{"formula": "Co8Fe", "sg": "I4/mmm, no. 139", "case": "+1% uniaxial strain parallel to [110]", "xc": "SevenNet-l3i5 (machine-learned potential)", "volume per atom [Å3/atom]": 11.0}
{"formula": "Zr2Pt6B", "sg": "Fm-3m", "xc": "AM05", "volume per atom [Å3/atom]": 15.3}
{"formula": "CoMnNi2", "sg": "C2/m, no. 12", "xc": "PET-OMat-S (machine-learned potential)", "volume per atom [Å3/atom]": 11.3}
{"formula": "Cr3Rh13", "sg": "Amm2, no. 38", "case": "at a pressure of 8 GPa", "xc": "DFT-r2SCAN", "remark": "doubtful", "volume per atom [Å3/atom]": 13.2}
{"formula": "HgPt2Sc", "sg": "P4/mmm, no. 123", "xc": "r2SCAN-L", "volume per atom [Å3/atom]": 17.7}
{"formula": "BiCs3CuRb2Sb", "sg": "R3m, no. 160", "case": "at a pressure of 4 GPa", "xc": "BEEF-vdW", "volume per atom [Å3/atom]": 37.5}
{"formula": "Al2B2NiV2", "sg": "Cmmm, no. 65", "case": "under biaxial strain of -1% in the (001) plane", "xc": "DFT-r2SCAN", "volume per atom [Å3/atom]": 10.5}
{"formula": "BaK2O4Pt", "sg": "I-4m2, no. 119", "case": "under biaxial strain of +2% in the (001) plane", "xc": "DFT-r2SCAN", "volume per atom [Å3/atom]": 17.8}
{"formula": "ordered Mg0.5Zn0.5SnAs2", "sg": "Aem2, no. 39", "xc": "SevenNet-0 (machine-learned potential)", "volume per atom [Å3/atom]": 27.6}
{"formula": "CTi2", "sg": "P-3m1, no. 164", "xc": "GFN1-xTB (tight binding)", "volume per atom [Å3/atom]": 12.7}
{"formula": "BiPSb2Sc4", "sg": "P-3m1, no. 164", "xc": "DFT-PBEsol", "volume per atom [Å3/atom]": 23.3}
{"formula": "PbTe4Zn3", "sg": "R3m, no. 160", "xc": "DFT-r2SCAN", "volume per atom [Å3/atom]": 32.4}
{"formula": "Co8TiW3", "sg": "P3m1, no. 156", "xc": "PET-OMat-S (machine-learned potential)", "volume per atom [Å3/atom]": 12.1}
{"formula": "Ag3Cl8Cu", "sg": "R-3m, no. 166", "xc": "PET-MAD-S 1.6 (machine-learned potential)", "volume per atom [Å3/atom]": 21.2}
{"formula": "Ru4SiGe", "sg": "Pmn21", "xc": "r2SCAN+rVV10", "volume per atom [Å3/atom]": 13.3}
{"formula": "MoP2", "sg": "Cmc2_1, no. 36", "case": "under biaxial strain of +1.6% in the (001) plane", "xc": "SevenNet-0 (machine-learned potential)", "volume per atom [Å3/atom]": 15.0}